Y6GaTe5 in #12, (010)-oriented surface, 6.4 Å thick | r2SCAN | surface energy γ: 0.71 J/m²
SrPdAuAs2 in P4/nmm, (100) surface, 8.9 Å film | r2SCAN+rVV10 | surface energy γ: 0.93 J/m²
InGaAsSb in #8, (010)-oriented surface, 6.5 Å thick | r2SCAN | surface energy γ: 0.53 J/m²
Pt4Si in #129, (100)-oriented surface, 7.9 Å thick | SevenNet-0 (machine-learned potential) | surface energy γ: 1.52 J/m²